1. 4H-SiC [P63mc], Y on C's site, 4H polytype, quasi-cubic (k) C site, charge +2, 1 unpaired electron, Y relaxed off the site, no free-carrier scattering, 1e20 defects/cm³, averaged over directions: HSE06 (partly with r2SCAN force constants) + T-matrix and Boltzmann transport (remark: the same calculation in r2SCAN missed its lab check on dopants that give free carriers; the defect's scattering is probably a little low; leaves out scattering by the defect's spin or reorientation; from a small supercell, whose images affect the defect strongly) lattice thermal conductivity (LTC) at T = 200 K 174 W/m-K, lattice thermal conductivity (LTC) at T = 400 K 90.2 W/m-K, lattice thermal conductivity (LTC) at T = 600 K 67.5 W/m-K